Calculated properties

crystal & system & method & remark & net Rh growth per cycle (200 °C) [atoms/nm²] & net Rh growth per cycle (300 °C) [atoms/nm²] \\
\hline
thermal ALD cycle [RhCl(PF₃)₂]2/purge/H₂O/purge for Rh growth on Rh(100) & doses: 10 Pa for 2 s then 100 Pa for 10 s, with 5 s purges & a mean-field microkinetic model on r2SCAN+rVV10//rev-vdW-DF2 (worse than guessing on published processes) & this model missed its lab check; saturation is unsure, as dense layers rebuild the surface; no growth of Rh, with solid Rh2O3 favoured; that may be false, as this functional puts deposition too far uphill & 0.00 & 0.060 \\